## Cu (No. 225), antimony as a solute on the (111) face, Sb adatom attached to the close-packed B-type step (triangular microfacet) of unreconstructed vicinal (332), terrace width 11.7 Å, one Sb per 7.6 Å of step
GGA-PBEsol results
height h above the ideal (unrelaxed) step edge: 0.09 Å
lateral distance from the unrelaxed step edge (positive towards the lower terrace): 2.19 Å
d_min(Sb-Cu): 2.60 Å

## A-La2O3, Fe replacing La, q = +3, S = 2, approximate C1 symmetry
DD-PBE0 on HSE06 geometries results
remark: this charge is never the stable one; a lower, rearranged state exists
N↑ − N↓ summed over all Fe atoms: 2.54 electrons
N↑ − N↓ summed over all La atoms: 0.03 electrons
N↑ − N↓ summed over all O atoms: 1.43 electrons

## interstitial B near the interface of HfO2/SiO2 on Si(001) (model 2), 0.0 Å into the amorphous SiO2 from interface 3, the second interface of SiO2 with HfO2, bonded to 2 O at charge +3, bonded to 2 Hf + 1 O at charge -1, Fermi level at the VBM of Si, against α-rhombohedral B
HISS results
remark: one site in one model; not checked against measurements
E^f (q = 0): 3.41 eV
E^f (q = -1): 5.26 eV

## SiH3SiH2 on Ni/Si-terminated NiSi(111) + 0.6 iPr-dad/nm² precoverage, 1.54 nm² cell, iPr-dad: 1,4-diisopropyl-1,4-diazabutadiene
RPBE//rev-vdW-DF2 results
remark: the same calculation in rev-vdW-DF2 missed its lab check on clean surfaces; the clean surface's cell may differ in width
change in adsorbate binding energy from the clean surface (positive = weakened, negative = strengthened): 0.04 eV

## surface step Rh(acac)3* → Rh(CH3C(O)CHC(CH2)O)(acac)2* + H* on a slab of Rh(211) carrying 5.6 preadsorbed NH per nm², 1.78 nm² cell, acac: acetylacetonate
harmonic transition-state theory on RPBE//rev-vdW-DF2 results
remark: any barrier to entering the layer is left out; may be too fast, as any rise to the separated fragments isn't counted
log10 of the reactive sticking coefficient at 300 °C, neglecting site blocking by the layer: -21.5

## monoclinic HfO2, complex formed by Nb replacing Hf and an O monovacancy, charge -2, spin 1/2, on the O site with 4 Hf at a mean 2.20 Å, about C1 symmetry, nucleus: Hf with 7 O at 2.04 to 2.28 Å, 3.45 Å from the atom with the most spin
PBEsol on HSE06 geometries results
remark: hardly checked against measurements for such a metal; the isotropic part lacks core polarization
¹⁷⁷Hf Fermi contact hyperfine interaction: 17.1 MHz
¹⁷⁷Hf dipolar HFC A_dip (A∥ = A_iso + 2A_dip): 0.46 MHz

## amorphous In-Ga-Zn oxide (In:Ga:Zn = 2:2:1), hydroxyl's H at interstitial H (charge -1; with two electrons trapped on metals)
LAK on r2SCAN geometries results
remark: such values missed their lab check, which had only other elements; a learned potential made the glass; some sites may ionize in a larger cell; some sites aren't minima in HSE06; some sites include a lasting rearrangement of the glass; most sites are probably less stable than at charge +1
²H quadrupole coupling e²qQ/h (C_Q), average magnitude over 33 sites: 0.236 MHz
²H C_Q magnitude (min. of 33 sites): 0.110 MHz
²H quadrupole coupling e²qQ/h (C_Q), largest magnitude among 33 sites: 0.311 MHz
1σ spread in the magnitude of C_Q(²H) across 33 sites: 0.044 MHz
size of the quadrupole coupling C_Q of ²H, mean over the 5 sites where its O is bonded to 2 In: 0.252 MHz

## hydroxylated α-cristobalite SiO2(101) with 4.9 single silanols per nm², reaction O-Fe(iPr-amd)* + H2O + H2O → O-Fe(OH)* + HiPr-amd + H2O (co-reactant's ligand exchange; following O-H* + Fe(iPr-amd)2 → O-Fe(iPr-amd)* + HiPr-amd; the grafted Fe is bonded to one O and one OH of the surface; iPr-amd = N,N'-diisopropylacetamidinato), slab model with a 1.63 nm² lateral cell
ωB97M-V//r2SCAN+rVV10 results
remark: r2SCAN+rVV10 missed its lab check on barriers
E_a (relative to the adsorbed state): 0.42 eV
TS energy vs. separated reactants: -0.92 eV
backward barrier from the adsorbed products: 0.46 eV
effective energy barrier including the desorption step (largest climb from any state to any later state): 2.19 eV

## TiC (Fm-3m), Ge on C's site
r²SCAN results
Bader charge on Ge: -0.89 e
μ(Ge): 0 μB
V_rel: 12.5 Å³
d_min(Ge-Ti): 2.35 Å

## alpha-Al2O3, Tc replacing Al, charge +3, spin 1/2, about C1 symmetry, nucleus: Tc with 6 O at 1.76 to 1.97 Å, part of the defect and with the most spin
PBEsol on HSE06 geometries results
remark: not checked against measurements
e²qQ/h of ⁹⁹Tc: -34.2 MHz

## product complex of the gas-phase ligand exchange Ni(CH2CHCH2)Cp + SiCl(CH3)3 → NiCpCl + Si(CH2CHCH2)(CH3)3, S = 0
ωB97X-D3(BJ) results
molar entropy at 298 K and 1 bar referenced to the isolated reactants: -177.0 J/(mol K)
Hirshfeld charge of the first reactant fragment: 0.21 e

## clean tantalum (110) surface, ordered monolayer of the alkyne C14H26 (R-C≡CH → RCC* + ½ H2, R = dodecyl), 2-molecule cell, 3.72 molecules/nm²
rev-vdW-DF2 results
remark: not checked against measurements
energy of reaction per attached molecule starting from the unfunctionalised substrate and the gas (negative if downhill): -4.94 eV
area-normalised energy of reaction between the uncoated substrate and the vapour (negative when exothermic): -18.4 eV/nm²
surface work function prior to functionalisation: 5.06 eV

## Si(SiH3)3-Cl + HF2⁻ (Si-Cl cleavage in water, cluster model of halogen-etched Si), 2 additional explicit water molecules, 1 M etchant, associative mechanism
ωB97M-V/SMD//B3LYP-D4 results
remark: this method missed its lab check; the change with temperature is unreliable; rough, as its top isn't a saddle
activation free energy at 80 °C (largest rise from the reactants or any earlier minimum): 23.8 kJ mol⁻¹
log10(k_Eyring/s⁻¹) per bond at 80 °C with 1 mol/L etchant: 9.3

## a Ga vacancy near the interface of Si3N4 on the polar faces of Al0.25Ga0.75N, 5.8 Å into the Al0.25Ga0.75N from interface 1, the metal face, (0001), of Al0.25Ga0.75N against Si3N4, at a site bonded to 4 N
HSE results
remark: one site in one model; this method missed its lab check
A_iso(14N) of the atom with the highest spin population, q = 0: 12.2 MHz

## the product complex of the gas-phase protolysis InCp + PH3 → In(PH2) + CpH, singlet
ωB97X-D3(BJ) results
distance between the In and C atoms whose bond is broken in the reaction: 3.12 Å
In-C Mayer bond order (bond broken by the reaction): 0.26
distance between the H and P atoms whose bond is broken in the reaction: 5.36 Å
H-P Mayer bond order (bond broken by the reaction): 0.00
distance between the In and P atoms that become bonded in the reaction: 2.60 Å
Mayer bond order of the In–P bond formed in the reaction: 0.88

## a-Si3N4 with 4.3 NH2/nm² and 4.3 NH/nm², etch step (*N)2(*NH)Si(NH2) + HF(g) + NH3(g) → (*N)(*NH)SiF(NH2) + *NH + NH3(g) (HF breaking the Si-N back bond (to *N), with NH3 as the proton's relay), at the silicon atom originally bound to nitrogen at 1.71, 1.71, 1.81 and 1.85 Å, with the 1.81 Å bond being cleaved, 1.16 nm² slab model
HSE06-D3(BJ)//r2SCAN+rVV10 results
remark: not checked against measurements; one patch of a glass that a learned potential made; one site of one small amorphous model; the surface is metastable, as it has a lower form
reaction energy from separated reactants to separated products at the most favorable site found: -2.17 eV